Computed values

Q: What does r²SCAN+D3(BJ) give for ordered Hf₀.₅Zr₀.₅SeTe (P2/m) (+1.2% [001] uniaxial strain)?
A: The volume is 28.6 Å³ per atom.

Q: What does Stillinger-Weber (force field) give for ordered Cd₀.₅Hg₀.₅S (P3m1) (P3m1 atomic arrangement with 33% mixed pairs)?
A: The volume is 25.0 Å³ per atom.

Q: What does DFT-LDA give for Al₂B₄N₅As (Cm) (remark: doubtful: the cells may differ in a second way, such as a distortion that only some of them made, so their differences needn't come from the stated change)?
A: The energy of formation is -0.86 eV per atom.

Task: estimate the MACE-MPA-0 (machine-learned potential) result for AuCu₃In₄ (P3m1).
Answer: elastic constant C11 50.31 GPa, elastic constant C12 47.45 GPa, elastic constant C13 61.71 GPa, elastic constant C33 102.8 GPa and elastic constant C44 1.43 GPa

Task: estimate the GGA-PBEsol result for YSc₄N₅ (R3̄m) (biaxially strained by +1.6% in the (101̄0) plane).
Answer: computed band gap 0.00 eV

Task: estimate the r²SCAN result for tetrataenite (FeNi) ((001) in-plane biaxial strain of +2%, no out-of-plane cell relaxation).
Answer: computed band gap 0.00 eV

Q: What does PBE+D2 give for ordered SrZr₀.₅Ti₀.₅O₃ (P4/mbm) (remark: doubtful: it includes the strain energy of another functional's geometry)?
A: The energy relative to the I4/m order is 4.566 meV/atom.

Q: What does GGA-PBE give for MgZn6O7 (C2/m)?
A: The mean distance from the Mg site to its 6 nearest neighbours is 2.136 Å.